We ran r2SCAN+rVV10 with HSE06 band edges on the monoclinic Ta$_{6}$S(001)/orthorhombic Y$_{3}$GaO$_{6}$(110) interface (remark: this method failed a lab check: a barrier's change between two metals on one substrate) and found that its Schottky barrier Φ$_{n}$ is 1.33 eV and its Schottky barrier Φ$_{p}$ is 4.11 eV.

We ran r2SCAN+rVV10 on P21/c ZrO2(110) on Fm-3m Ag(100) (remark: this method missed its lab check) and found that its cross-plane DC dielectric constant of the film is 20.9.

We ran a dielectric-dependent hybrid+SOC on the β-(Al$_{x}$Ga$_{1-x}$)$_{2}$O$_{3}$ (x = 0.25)–β-Al$_{x}$In$_{1-x}$GaO$_{3}$ (x = 0.75) heterointerface, strained to β-Al$_{0.75}$Ga$_{1.25}$O$_{3}$ (010) and found that its barrier height for electrons going from β-Al$_{0.5}$Ga$_{1.5}$O$_{3}$ to β-Al$_{0.75}$In$_{0.25}$GaO$_{3}$ is 0.017 eV, its computed band gap of β-Al$_{0.5}$Ga$_{1.5}$O$_{3}$ is 5.624 eV and its computed band gap of β-Al$_{0.75}$In$_{0.25}$GaO$_{3}$ is 5.644 eV.

When the NiSi$_{2}$/Si(111) contact, with In segregated at the interface is calculated with r2SCAN with HSE06 band edges (remark: this method failed its lab check), the Schottky barrier Φ$_{n}$ is 0.64 eV and the Schottky barrier Φ$_{p}$ is 0.48 eV.

We ran r2SCAN+rVV10 on Pmc21 AlInN2(010) [wurtzite (10-10)] on P63mc GaN(10-10) and found that its W$_{sep}$ is 4.10 J/m², its minimum interfacial distance is 1.96 Å and its interface dipole potential is -0.70 eV.

We ran r²SCAN on LaPt5 on β-Ga2O3(100) and found that its interface energy per unit area is 0.56 J/m².

When the ZrTe$_{3}$/Si(110) contact is calculated with r2SCAN with HSE06 band edges (remark: this method failed its lab check), the Schottky barrier Φ$_{n}$ is 0.32 eV and the Schottky barrier Φ$_{p}$ is 0.79 eV.

When the orthorhombic ZrSi(010)/cubic SrTiO$_{3}$(100) interface is calculated with r2SCAN+rVV10 with HSE06 band edges (remark: this method failed a lab check: a barrier's change between two metals on one substrate), the Schottky barrier Φ$_{n}$ is 0.33 eV and the Schottky barrier Φ$_{p}$ is 3.01 eV.

We ran r2SCAN with HSE06 band edges on ErSi on Si(111), with segregated Ti (remark: this method failed its lab check; 4f levels left out) and found that its Schottky barrier Φ$_{n}$ is 0.41 eV and its Schottky barrier Φ$_{p}$ is 0.71 eV.

When hexagonal Na$_{3}$As(10$\bar{1}$1) with a wurtz-kesterite Ag$_{2}$ZnSiS$_{4}$(010) overlayer is calculated with r2SCAN+rVV10, the W$_{sep}$ is 0.78 J/m², the minimum interfacial distance is 2.38 Å and the interface dipole potential is 2.34 eV.

When tetragonal Hg$_{2}$GeSe$_{4}$(001) with a monoclinic V$_{2}$Se$_{9}$(110) overlayer is calculated with r2SCAN+rVV10, the W$_{sep}$ is 0.26 J/m², the minimum interfacial distance is 2.80 Å and the interface dipole potential is -0.17 eV.

When Pm-3m SrZrO3(110) on P3121 B2O3(01-11) is calculated with r2SCAN+rVV10, the W$_{sep}$ is 1.53 J/m², the minimum interfacial distance is 1.42 Å and the interface dipole potential is -1.97 eV.

When the PdSn/F-terminated diamond(110) contact is calculated with r2SCAN with HSE06 band edges (remark: this method failed its lab check), the Schottky barrier Φ$_{n}$ is 0.88 eV and the Schottky barrier Φ$_{p}$ is 4.42 eV.

We ran HSE06+SOC on the Zn$_{0.6875}$Cd$_{0.3125}$S$_{0.125}$Se$_{0.875}$–Zn$_{x}$Mg$_{1-x}$Se (x = 0.5625) heterointerface, strained to GaAs (001) and found that its barrier height for electrons going from Zn$_{0.6875}$Cd$_{0.3125}$S$_{0.125}$Se$_{0.875}$ to Zn$_{0.5625}$Mg$_{0.4375}$Se is 0.462 eV, its barrier height for holes going from Zn$_{0.6875}$Cd$_{0.3125}$S$_{0.125}$Se$_{0.875}$ to Zn$_{0.5625}$Mg$_{0.4375}$Se is 0.344 eV, its computed band gap of Zn$_{0.6875}$Cd$_{0.3125}$S$_{0.125}$Se$_{0.875}$ is 1.963 eV and its computed band gap of Zn$_{0.5625}$Mg$_{0.4375}$Se is 2.770 eV.

We ran r2SCAN+rVV10 on cubic Si(110) with a pyroxene-type BiGaO$_{3}$(001) overlayer and found that its W$_{sep}$ is 1.64 J/m², its minimum interfacial distance is 1.69 Å and its interface dipole potential is -0.18 eV.

We ran r2SCAN+rVV10 on Ag(111) on top of β-silicon nitride-type Si$_{3}$N$_{4}$(10$\bar{1}$0) (remark: this method failed its lab check) and found that its W$_{sep}$ is 1.50 J/m², its work of adhesion W$_{ad}$ (at most 2γ_metal) is 1.50 J/m² and its contact angle is 78 deg.

We ran r2SCAN+rVV10 on trigonal Ag$_{2}$BaS$_{2}$(10$\bar{1}$1) with a tetragonal Ba$_{2}$HfS$_{4}$(110) overlayer and found that its W$_{sep}$ is 0.60 J/m², its minimum interfacial distance is 2.47 Å and its interface dipole potential is 0.87 eV.

We ran r²SCAN on Mg$_{2}$Sc$_{2}$O$_{5}$ deposited on single-layer WS$_{2}$ (remark: a learned potential made the glass; this method failed its lab check) and found that its insulator mass density ρ is 3.302 g/cm3 and its ε$_{∞}$ of the gate dielectric is 3.541.

We ran r2SCAN with HSE06 band edges on the W/ZnSe(001) contact (remark: this method failed a lab check: a barrier's change between two contacts on one III–V crystal; this method failed a lab check: a barrier's change between two nitrides or other such compounds on Si or Ge) and found that its Schottky barrier Φ$_{n}$ is 1.44 eV and its Schottky barrier Φ$_{p}$ is 0.85 eV.

When Ag(111) on top of TiO2-terminated SrTiO$_{3}$(001) is calculated with r2SCAN+rVV10 with HSE06 band edges, the Schottky barrier Φ$_{n}$ is 0.26 eV.

When Pd in place of Co at the interface of CoSi2(001) on Si(001), sevenfold (1.69×10¹⁴ per cm²) is calculated with HSE (remark: the contact is strongly strained; an idealized interface; the same calculation in r2SCAN failed its lab check), the energy of segregation to the interface from within CoSi$_{2}$ is -0.70 eV.

When crystalline ScWN2 on amorphous Al2O3 with 2 O/nm² between them is calculated with r²SCAN (remark: a learned potential made the glass), the metal work function after separation from the dielectric is 4.554 eV and the unrelaxed W$_{ad}$ is 3.567 J/m².

We ran r2SCAN with hybrid band edges on Zr$_{x}$Ti$_{1-x}$O$_{2}$ (x = 0.9) deposited on single-layer MoSe$_{2}$ (remark: a learned potential made the glass; this method failed its lab check) and found that its conduction-band offset ΔE$_{c}$ (Zr$_{0.9}$Ti$_{0.1}$O$_{2}$ relative to MoSe$_{2}$) is 1.371 eV and its valence-band offset ΔE$_{v}$ (barrier for holes) is 2.355 eV.

When the cubic YIr$_{2}$(100)/trigonal CaSb$_{2}$O$_{6}$(10$\bar{1}$2) interface is calculated with r2SCAN+rVV10 with HSE06 band edges (remark: this method failed a lab check: a barrier's change between two metals on one substrate), the Schottky barrier Φ$_{n}$ is 0.24 eV and the Schottky barrier Φ$_{p}$ is 4.56 eV.